Simulation summary

Co1 P2 Ru1 Ti1 [I-4m2]; GGA-PBEsol; volume 13 Å³/atom
Lu2 P2 Pd1 Pt1 [Cm]; SOGGA; density of states within about 0.4 eV of the Fermi level 0.381 states/eV per atom
Ge1 Pd1 Rh1 Zn1 [P4mm]; r2SCAN+D3(BJ)-ATM; volume 14 Å³/atom
Pt2Cu5Ag [I4/mmm]; HSE; formation energy -0.1 eV/atom
h-BN-type magnesia; HSE; calculated band gap 5.0 eV; vs measured: MgO (rock salt, Fm-3m): band gap 7.7 eV
Hf3TaCN3 [Pmm2]; GGA-PBEsol; lowest optical phonon at the zone centre (negative if imaginary) 102.8 cm⁻¹; electron-phonon coupling constant λ 0.845; electrons' mean free path at 300 K 4.257 nm
Mg3 N4 Sn1 Sr1 [Cm]; r²SCAN; static dielectric constant 18
Se2 Te1 Y2 [P-3m1], cell parameters taken from Y2S2Te; r²SCAN; mean distance to the nearest neighbour 2.832 Å; mean distance from the Se site to its 4 nearest neighbours 2.785 Å
Ge2 Hf1 Ni1 [P4/nmm]; r²SCAN; formation energy -0.5 eV/atom
silver(I) nitrate (AgNO3) [R-3c], [0001], [11-20] shear strain component = +1.5%; r²SCAN; lowest optical phonon at the zone centre (negative if imaginary) -45.88 cm⁻¹; mean electronic relative permittivity 3.477; long-wavelength refractive index (mean over directions) 1.865; vs measured: unstrained AgNO3 (Pbca): refractive index 1.744 (293 K)
Al2 In4 N5 P1 [P3m1]; GGA-PBEsol; bulk modulus 129 GPa
calcium squarate (CaC4O4) [I41/amd]; GGA-PBEsol; static dielectric constant 8